1. Fe4GaAl6 in I4mm, no spin: r2SCAN D_calc 5.34 g/cc, cohesion energy 3.95 eV atom⁻¹, density of states at the Fermi level 0.963 per eV per atom
2. Ga₄GeAs₃ in P4̄3m, (111) face: r2SCAN (remark: on the Ga side of (111), next to Ga) r2SCAN energy of H₂O fragments coadsorbed on neighboring sites -1.31 eV